{"compound": "Au3Mn6Y", "space_group": "P4/mmm", "method": "r2SCAN", "largest atom-resolved magnetic moment [Bohr magnetons]": 4.07, "magnetisation μ_0M [T]": 0.00, "absolute spin polarisation at the Fermi level [%]": 0.0, "magnetic energy difference ΔE = E_other − E_FM (lowest-energy other order) [meV per magnetic atom]": -220}
{"compound": "UMn2BaO6", "space_group": "Fm-3m", "method": "r2SCAN+U", "remark": "the magnetic order is undecided", "largest atom-resolved magnetic moment [Bohr magnetons]": 4.93, "magnetisation μ_0M [T]": 0.65, "absolute spin polarisation at the Fermi level [%]": 33, "magnetic energy difference ΔE = E_other − E_FM (lowest-energy other order) [meV per magnetic atom]": 1}
{"compound": "Al2Ni3Mn", "space_group": "P-3m1", "method": "r2SCAN", "largest atom-resolved magnetic moment [Bohr magnetons]": 3.61, "magnetisation μ_0M [T]": 0.00, "absolute spin polarisation at the Fermi level [%]": 0.0, "magnetic energy difference ΔE = E_other − E_FM (lowest-energy other order) [meV per magnetic atom]": -13}
{"compound": "CoSrO2F", "space_group": "Pmmm", "method": "r2SCAN+U", "largest atom-resolved magnetic moment [Bohr magnetons]": 2.39, "magnetisation μ_0M [T]": 0.00, "absolute spin polarisation at the Fermi level [%]": 0.0}
{"compound": "BeNi2OF4", "space_group": "I41/amd", "method": "r2SCAN+U", "largest atom-resolved magnetic moment [Bohr magnetons]": 1.72, "magnetisation μ_0M [T]": 0.53, "magnetic energy difference ΔE = E_other − E_FM (lowest-energy other order) [meV per magnetic atom]": 1}
{"compound": "wolframite-type MnMoO4", "space_group": "P2/c", "method": "HSE06", "largest atom-resolved magnetic moment [Bohr magnetons]": 4.15, "magnetisation μ_0M [T]": 0.00, "magnetic energy difference ΔE = E_other − E_FM (lowest-energy other order) [meV per magnetic atom]": -14}
{"compound": "Mn3WB4", "space_group": "Pm", "method": "r2SCAN", "largest atom-resolved magnetic moment [Bohr magnetons]": 2.54, "magnetisation μ_0M [T]": 1.15, "absolute spin polarisation at the Fermi level [%]": 9, "magnetic energy difference ΔE = E_other − E_FM (lowest-energy other order) [meV per magnetic atom]": 75}
{"compound": "NiCuF5", "space_group": "C2", "method": "r2SCAN+U", "largest atom-resolved magnetic moment [Bohr magnetons]": 1.63, "magnetisation μ_0M [T]": 0.00, "magnetic energy difference ΔE = E_other − E_FM (lowest-energy other order) [meV per magnetic atom]": -99.3}
{"compound": "PdTl2KBr5", "space_group": "P4/mmm", "method": "r2SCAN+rVV10", "largest atom-resolved magnetic moment [Bohr magnetons]": 0.58, "magnetisation μ_0M [T]": 0.00}
{"compound": "Cr4CoZnO8", "space_group": "F-43m", "method": "r2SCAN+U", "largest atom-resolved magnetic moment [Bohr magnetons]": 2.49, "magnetisation μ_0M [T]": 0.24, "magnetic energy difference ΔE = E_other − E_FM (lowest-energy other order) [meV per magnetic atom]": -37}
{"compound": "MnSnO4", "space_group": "I41md", "method": "r2SCAN+U", "largest atom-resolved magnetic moment [Bohr magnetons]": 2.60, "magnetisation μ_0M [T]": 0.00, "magnetic energy difference ΔE = E_other − E_FM (lowest-energy other order) [meV per magnetic atom]": -3.9}
{"compound": "Ru3Co4Sc12", "space_group": "Immm", "method": "r2SCAN", "largest atom-resolved magnetic moment [Bohr magnetons]": 1.14, "magnetisation μ_0M [T]": 0.01, "absolute spin polarisation at the Fermi level [%]": 17, "magnetic energy difference ΔE = E_other − E_FM (lowest-energy other order) [meV per magnetic atom]": 5}